Simulation summary

When BaCaMg$_{4}$P$_{4}$ (P2/m) (biaxial ε$_{∥}$ = +3%, (100) plane) is calculated with PBE+D3, the electron effective mass m* is 0.34 m_0. We ran GFN1-xTB (tight binding) on zinc-blende InN (uniaxially strained by +2% along [111]) and found that its E$_{strained}$ − E$_{unstrained}$ is 1.857 meV per atom and its uniaxial tensile stress (negative in compression) is 1.858 GPa. We ran GFN1-xTB (tight binding) on SnGe$_{3}$Si$_{8}$ (P3m1) ((0001) biaxial strain, ε$_{∥}$ = +2.4%, ε$_{⊥}$ = 0) and found that its E$_{strained}$ − E$_{unstrained}$ is 14.04 meV per atom and its mean in-plane stress (negative in compression) is 3.698 GPa. We ran r²SCAN on K2PtCl6-type Rb$_{2}$MoCl$_{6}$ and found that its magnetic moment per atom is 0.22 μB/atom. When GaAs (Pa-3) (on the lattice of InAs) is calculated with GFN1-xTB (tight binding), the shear modulus (VRH average) is 22.22 GPa, the Young's modulus (Voigt–Reuss–Hill average) is 55.45 GPa, the elastic stiffness constant C$_{11}$ is 68.61 GPa, the elastic stiffness constant C$_{12}$ is 20.62 GPa, the elastic stiffness constant C$_{44}$ is 21.11 GPa and the Poisson's ratio (Voigt–Reuss–Hill average) is 0.248. In the lab, unstrained GaAs (F-43m) shows a shear modulus of 46.6 GPa and a Young's modulus of 117 GPa. In the lab, unstrained GaAs (sphalerite, F-43m) shows a Poisson's ratio of 0.29. When Al$_{3}$As$_{2}$Sb (P3m1) (biaxial ε$_{∥}$ = -4.5%, (11-20) plane) is calculated with PBE, the lowest ω$_{opt}$(Γ) (< 0 if imaginary) is 43.54 cm⁻¹. When Si$_{2}$CGe (Cm) (uniaxially strained by +2% along [100]) is calculated with PBE, the unit-cell parameter a is 11.17 Å, the b is 3.110 Å, the c is 11.21 Å, the calculated density is 3.885 g/cc, the average nearest-neighbor distance ⟨d$_{NN}$⟩ is 2.081 Å and the minimum first-shell distance around Si is 1.902 Å. We ran PET-OMat-S (machine-learned potential) on an atomically thin sheet of MoSSe (ΔL/L$_{0}$ = +2% along the in-plane direction orthogonal to a shortest lattice vector, other dimensions clamped) and found that its E$_{strained}$ − E$_{unstrained}$ is 3.943 meV per atom and its uniaxial membrane stress (negative in compression) is 2.079 N/m. When GeBi$_{2}$Sb$_{2}$Te$_{7}$ (P-3m1) (biaxial ε$_{∥}$ = +0.5%, (0001) plane) is calculated with rev-vdW-DF2, the volume is 32.6 Å³ per atom. When an atomically thin sheet of FeInO$_{2}$Cl$_{2}$ is calculated with LDA, the largest atomic spin magnetic moment is 3.534 μB. We ran PET-MAD-S 1.6 (machine-learned potential) on Pb4TeSe3 (Pm-3m) (-2.4% uniaxial strain along [111]) (remark: without LO-TO splitting) and found that its top zone-centre optical mode is 89 cm⁻¹. We ran PW91 on beta-MoSi$_{2}$ (remark: doubtful: the gap is so narrow that the bands may be crossed or inverted) and found that its computed band-gap energy is 0.08 eV.